Calculated properties

Task: estimate the SG4 result for trigonal carbon diselenide (P$\bar{3}$m1) (remark: doubtful: it includes the strain energy of another functional's geometry).
Answer: energy relative to the P42/mnm structure 465.8 meV/atom

Task: estimate the DFT-r2SCAN result for monoclinic Cu$_{3}$AgCd$_{2}$Si$_{2}$S$_{4}$Te$_{4}$ (C2).
Answer: formation energy -0.37 eV per atom

Task: estimate the SevenNet-0 (machine-learned potential) result for cubic YZnAl$_{4}$ (F$\bar{4}$3m).
Answer: volume 19.1 Å³ per atom

Task: estimate the DFT-r2SCAN result for tetragonal platinous sulfide (P4$_{2}$/m).
Answer: computed smallest direct gap 0.467 eV
Experimentally, PtS (P42/mmc) has an optical gap of 0.8 eV (300 K, direct).

Q: What does r2SCAN+rVV10 give for trigonal Zr$_{2}$MoSn$_{2}$Se$_{10}$ (P3m1)?
A: The formation energy is -0.85 eV per atom.

Q: What does DFT (LDA) give for ZrTa2Fe3 (P4/mmm) (spins ferromagnetic)?
A: The net magnetic moment is 0.32 μB per atom.

Q: What does DFT-PBEsol give for rhombohedral VCoNiSi$_{3}$ (R3m) (under uniaxial strain of +0.75% in the [1$\bar{1}$00] direction) (remark: doubtful: the gap is so narrow that the bands may be crossed or inverted)?
A: The computed smallest direct gap is 0.872 eV.

Task: estimate the r2SCAN+rVV10 result for YCo2Mg3 (P6/mmm).
Answer: density of states within about 0.2 eV of the Fermi level 0.654 states/eV per atom, spin polarisation near the Fermi level -13.63 % and largest spin moment on one atom 1.730 μB

Q: What does rev-vdW-DF2 give for rhombohedral SbGaSe$_{2}$Te (R3m) (under 8 GPa)?
A: The volume is 22.8 Å³ per atom.

Q: What does DFT-HSE06 give for Zr2Hf2S7Se (Cm) (at 2 GPa)?
A: The computed band gap is 1.00 eV.

Q: What does MACE-MPA-0 (machine-learned potential) give for LaHfPO6 (P312)?
A: The volume is 12.8 Å³ per atom.

Q: What does DFT-PBEsol give for hexagonal Zr$_{6}$SiSb$_{2}$ (P$\bar{6}$2m)?
A: The formation energy is -0.79 eV per atom.

Task: estimate the DFT-PBEsol result for orthorhombic NiAu$_{2}$ (Cmmm) (Cmmm ordered phase) (remark: doubtful: it relaxed to a cell whose proportions differ from the given one's by over 8%).
Answer: volume 14.8 Å³ per atom

Q: What does DFT-HSE06 give for a sheet of HfSnTeS3 (remark: doubtful)?
A: The work function is 5.64 eV.

Task: estimate the DFT-r2SCAN result for cubic TiCo$_{7}$ (Fm$\bar{3}$m) (remark: doubtful).
Answer: computed band gap 0.00 eV

Task: estimate the DFT-r2SCAN result for tetragonal Co$_{2}$TaSi$_{2}$ (I4/mmm).
Answer: computed band gap 0.00 eV

Task: estimate the DFT-r2SCAN result for monoclinic Ca$_{2}$TiSnPN$_{3}$ (Pm) (ε$_{biax}$ = -1.2% in the (001) plane).
Answer: energy relative to the unstrained cell 3.176 meV/atom and mean in-plane stress, positive in tension -2.693 GPa

Task: estimate the PBEsol+DMFT result for cubic CrAl$_{12}$ (Im$\bar{3}$).
Answer: computed band gap 0.00 eV

Task: estimate the DFT-PBEsol result for triclinic Ag$_{2}$BiGaSe$_{4}$ (P$\bar{1}$) (P$\bar{1}$ ordered phase).
Answer: mean electron effective mass 0.27 electron masses

Task: estimate the DFT-PBEsol result for monoclinic Pd$_{2}$PtCd$_{2}$O$_{8}$ (C2/m).
Answer: formation energy -0.70 eV per atom

Task: estimate the DFT-r2SCAN result for LaInHgS3 (Cmcm) (+1% uniaxial strain along [100], other dimensions held).
Answer: mean electron effective mass 0.56 electron masses

Task: estimate the DFT-HSE06 result for orthorhombic PdGeS (Pca2$_{1}$) (ε$_{biax}$ = +0.75% in the (010) plane).
Answer: onset of strong absorption (10 per μm) 1.315 eV, reflectance at 589 nm 47.17 %, refractive index at 589 nm 4.796, extinction coefficient at 589 nm 1.649, refractive index at 193 nm 1.676 and extinction coefficient at 193 nm 1.834

Task: estimate the DFT-r2SCAN result for rhombohedral Mg$_{3}$Hg$_{4}$Se$_{7}$ (R3m).
Answer: density 6.016 g/cm³, mean distance to the nearest neighbour 2.622 Å, lattice constant a 4.305 Å, lattice constant c 73.66 Å and mean distance from the Hg site to its 4 nearest neighbours 2.664 Å

Q: What does DFT-r2SCAN give for cubic TiMnIrRu (P$\bar{4}$3m)?
A: The volume is 14.3 Å³ per atom.